CoPtNi2Si4 (space group Pm), -1% biaxial strain in the (010) plane by PET-OMat-S (machine-learned potential) => energy relative to the unstrained cell 1.076 meV/atom, mean in-plane stress, positive in tension -1.271 GPa
Ge2SbGaTe5 (space group P3m1), +3% biaxial strain in the (0001) plane by LDA => energy relative to the unstrained cell 10.03 meV/atom, mean in-plane stress, positive in tension 1.955 GPa
B$_5$P$_3$As$_2$ (space group R3m, no. 160), uniaxial strain ∥ [0001]: +3% by LDA => energy relative to the unstrained cell 12.64 meV/atom, uniaxial stress, positive in tension 10.95 GPa
ordered ZnS$_{0.5}$Se$_{0.5}$ (space group P3m1, no. 156), biaxial ε$_∥$ = +3%, (11$\bar{2}$0) plane by Stillinger-Weber (force field) => energy relative to the unstrained cell 14.67 meV/atom, mean in-plane stress, positive in tension 3.588 GPa
Ni$_2$CuSn (space group Ama2, no. 40), (001) biaxial strain, ε$_∥$ = +1%, ε$_⊥$ = 0 by MACE-MPA-0 (machine-learned potential) => energy relative to the unstrained cell 2.609 meV/atom, mean in-plane stress, positive in tension 3.043 GPa
ordered Mg$_{0.5}$Zn$_{0.5}$O (space group C2/m, no. 12), uniaxial strain ∥ [010]: +1% by r2SCAN => energy relative to the unstrained cell 0.775 meV/atom, uniaxial stress, positive in tension 2.591 GPa
In$_2$AlAs$_2$Sb (space group Imm2, no. 44), +2% [001] uniaxial strain, lateral dimensions fixed by LDA => energy relative to the unstrained cell 2.647 meV/atom, uniaxial stress, positive in tension 1.575 GPa
PbSnSeTe (space group P4/mmm, no. 123), uniaxial strain ∥ [110]: +2% by PBEsol => energy relative to the unstrained cell 4.527 meV/atom, uniaxial stress, positive in tension 2.339 GPa
ordered Ge$_{0.5}$Si$_{0.5}$O$_2$ (space group Cmmm, no. 65), biaxial ε$_∥$ = -1.5%, (001) plane by LDA => energy relative to the unstrained cell 6.124 meV/atom, mean in-plane stress, positive in tension -8.025 GPa
Ca$_4$PdO$_6$ (space group R$\bar{3}$c, no. 167), biaxial ε$_∥$ = -1.2%, (0001) plane by PET-MAD-S 1.6 (machine-learned potential) => energy relative to the unstrained cell 2.478 meV/atom, mean in-plane stress, positive in tension -2.677 GPa
ZnSnO$_2$ (space group Pm, no. 6), (001) biaxial strain, ε$_∥$ = +1.5%, ε$_⊥$ = 0 by PBE => energy relative to the unstrained cell 2.851 meV/atom, mean in-plane stress, positive in tension 2.149 GPa
P4S5 (space group P21/m), +1.5% uniaxial strain along [001], other dimensions held by PET-OMAD-S+D3(BJ) (machine-learned potential) => energy relative to the unstrained cell 0.568 meV/atom, uniaxial stress, positive in tension 0.527 GPa
cubic perovskite CsCdF3 (space group No. 221), +1.2% [001]/[110] shear strain by SevenNet-0 (machine-learned potential) => energy relative to the unstrained cell 0.172 meV/atom, shear stress 0.241 GPa
ordered InP$_{0.5}$As$_{0.25}$Sb$_{0.25}$ (space group Pm, no. 6), uniaxial strain ∥ [001]: +0.75% by r2SCAN => energy relative to the unstrained cell 0.390 meV/atom, uniaxial stress, positive in tension 0.594 GPa
MnFe$_2$Pt$_4$Ni$_5$ (space group Pmm2, no. 25), uniaxial strain ∥ [100]: -3% by PET-OMat-S (machine-learned potential) => energy relative to the unstrained cell 5.861 meV/atom, uniaxial stress, positive in tension -4.693 GPa
FeCoB$_2$ (space group Amm2, no. 38), +2% [100] uniaxial strain, lateral dimensions fixed by SevenNet-0 (machine-learned potential) => energy relative to the unstrained cell 4.503 meV/atom, uniaxial stress, positive in tension 9.219 GPa
ordered Mg$_{0.5}$Zn$_{0.5}$F$_2$ (space group Cmmm, no. 65), uniaxial strain ∥ [010]: +0.8% by PET-MAD-S 1.6 (machine-learned potential) => energy relative to the unstrained cell 0.392 meV/atom, uniaxial stress, positive in tension 1.403 GPa
BaNi$_2$As$_2$ (space group C2/m, no. 12), (001) biaxial strain, ε$_∥$ = +1.6%, ε$_⊥$ = 0 by PET-OMat-S (machine-learned potential) => energy relative to the unstrained cell 4.431 meV/atom, mean in-plane stress, positive in tension 2.030 GPa
Cd2ZnSSe2 (space group Cm), -2% biaxial strain in the (100) plane by Stillinger-Weber (force field) => energy relative to the unstrained cell 7.563 meV/atom, mean in-plane stress, positive in tension -2.451 GPa
AlN, [1$\bar{1}$00], [0001] shear strain component = +2.25% by PBEsol => energy relative to the unstrained cell 1.843 meV/atom, shear stress 2.509 GPa
T-La$_2$CuO$_4$ (space group I4/mmm, no. 139), uniaxial strain ∥ [001]: -1% by PET-MAD-S 1.6 (machine-learned potential) => energy relative to the unstrained cell 0.890 meV/atom, uniaxial stress, positive in tension -2.109 GPa
Pb$_4$SnSe$_5$ (space group I4/mmm, no. 139), biaxial ε$_∥$ = +1.6%, (001) plane by LDA => energy relative to the unstrained cell 6.517 meV/atom, mean in-plane stress, positive in tension 2.255 GPa
C, sheet, -1% uniaxial strain in its plane, at right angles to a shortest lattice vector by revPBE (remark: doubtful: the k-mesh, or the interpolation on it, may be too coarse) => energy relative to the unstrained cell 2.892 meV/atom, uniaxial stress, positive in tension -3.188 N/m
PbSiGe$_2$ (space group P$\bar{4}$m2, no. 115), (001) biaxial strain, ε$_∥$ = +1%, ε$_⊥$ = 0 by PET-MAD-S 1.6 (machine-learned potential) => energy relative to the unstrained cell 2.140 meV/atom, mean in-plane stress, positive in tension 1.278 GPa